We ran HSE06 on Pb3CdSSe3 [R3m] (+1% biaxial strain in the (0001) plane) and found that its theoretical band gap is 0.88 eV.
When K2TaBiO6 [P4/mmm] (at 10 GPa) is calculated with optB86b-vdW, the theoretical band gap is 0.00 eV.
We ran SCAN on V$_{3}$MnLi$_{2}$O$_{8}$ [P6$_{3}$mc] ([1-100]–[0001] shear strain: +4.5%) and found that its theoretical band gap is 0.18 eV.
When Al2AsSb [R3m] (-1.5% biaxial strain in the (0001) plane) is calculated with PBEsol0, the theoretical band gap is 1.78 eV.
When Co$_{5}$Y [P6/mmm] is calculated with PBE, the theoretical band gap is 0.00 eV.
We ran LDA on TeBr$_{2}$ [P4$_{2}$/mnm] (lattice fixed to that of TeI$_{2}$) and found that its theoretical band gap is 0.31 eV.
We ran GLLB-SC on HfZr3O8 [Pmm2] and found that its theoretical band gap is 7.28 eV.
When high quartz (SiO$_{2}$) ((11-20)-plane biaxial strain: +0.8%) is calculated with revPBE, the theoretical band gap is 5.69 eV. As measured, unstrained SiO2 (phase not stated) has a band gap of 9.0 eV (indirect).
We ran PBEsol on MgKSb [P4/nmm] ((001)-plane biaxial strain: -4.5%) and found that its theoretical band gap is 1.41 eV.
We ran PBE on a sheet of MoWTe4 and found that its theoretical band gap is 1.20 eV.
When TiHfO$_{4}$ [P4/nbm] ((001)-plane biaxial strain: -2.4%) is calculated with HSE06, the theoretical band gap is 4.63 eV. As measured, TiHfO4 (orthorhombic, Pbcn) has an optical gap of 3.42 eV (film, as deposited, indirect allowed transition, XPS Hf:Ti 0.48:0.52, optical absorption).
When SnHfSe$_{4}$ [Imma] is calculated with PBE, the theoretical band gap is 0.00 eV.